DFT results

According to HSE06 ΔSCF on r2SCAN+rVV10 geometries, a surface Si atom (bonded to 5 O; 2.0 Å below the adsorbate-free surface's top heavy atom) beside intact adsorbed BF3 on dehydrated amorphous SiO2 with strained, exposed Si sites and 1.4 free OH/nm² (at a coverage of 0.69/nm²) (remark: its lab check passed, but had no case like this; one small patch, and a learned potential made the glass; the surface is metastable, as it has a lower form; at best metastable, as a reacted form is lower) has a Si 2p3/2 BE (vs. E_vac of the adsorbate-free surface, one-point calibration to experiment) of 109.89 eV and a Si 2p3/2 core-level shift with respect to the substrate line of 1.04 eV.